Task: estimate the r2SCAN result for MgZnO2 (Pmc2₁) with 6.25% Ga substitution for Zn (1.3×10²¹ cm⁻³) (ordered alloy phase, periodic dopants in the neutral charge state, undoped r2SCAN lattice vectors, spin-orbit effects omitted) (remark: the same calculation in HSE06 missed its lab check).
Answer: optical (conductivity) effective mass of electrons in the a direction (undoped host, RBA, same carrier density) 0.496 m_e, optical effective mass along b of the undoped host in the rigid-band approximation at the same electron concentration 0.516 m_e and electron optical mass parallel to c for the rigid-band host at equal carrier concentration 0.505 m_e